{"compound": "hexagonal Hf4AuC2P(11-20) surface", "space_group": "P-6m2", "system": "8.3 Å film", "method": "HSE06 hybrid DFT", "electronic DOS in a window of about ±0.2 eV centered on the Fermi energy [states/eV per atom]": 0.196}
{"compound": "Hf6CN5", "space_group": "Cmmm", "system": "(010) surface, 20.4 Å film", "method": "TASK", "electronic DOS in a window of about ±0.2 eV centered on the Fermi energy [states/eV per atom]": 0.230}
{"compound": "tetragonal Hf2VC3(110) surface", "space_group": "I4/mmm", "system": "9.0 Å film", "method": "rev-vdW-DF2", "electronic DOS in a window of about ±0.2 eV centered on the Fermi energy [states/eV per atom]": 0.301}
{"compound": "AgCrTe2", "space_group": "R-3m", "system": "(10-10) surface, 3.4 Å film", "method": "DFT (PBEsol)", "electronic DOS in a window of about ±0.2 eV centered on the Fermi energy [states/eV per atom]": 0.578, "degree of spin polarisation around EF [%]": 75.42, "maximum atom-resolved spin moment [Bohr magnetons]": 3.333}
{"compound": "orthorhombic Y2RhNiAl", "space_group": "Imm2", "method": "HSE06 hybrid DFT", "electronic DOS in a window of about ±0.2 eV centered on the Fermi energy [states/eV per atom]": 0.581}
{"compound": "corundum-type vanadium trioxide(11-20) surface", "system": "4.8 Å film", "method": "DFT (PBEsol)", "electronic DOS in a window of about ±0.2 eV centered on the Fermi energy [states/eV per atom]": 0.554, "degree of spin polarisation around EF [%]": 56.67, "maximum atom-resolved spin moment [Bohr magnetons]": 0.991}
{"compound": "cubic manganese ditelluride (MnTe2)", "space_group": "Pa-3", "system": "(001) slab, 12.6 Å film", "method": "DFT (PBEsol)", "electronic DOS in a window of about ±0.2 eV centered on the Fermi energy [states/eV per atom]": 0.869, "degree of spin polarisation around EF [%]": -67.81, "maximum atom-resolved spin moment [Bohr magnetons]": 3.102}
{"compound": "orthorhombic LaZrCu(001) surface", "space_group": "Cmcm", "system": "4.9 Å film", "method": "r2SCAN+D3(BJ)", "electronic DOS in a window of about ±0.2 eV centered on the Fermi energy [states/eV per atom]": 1.462}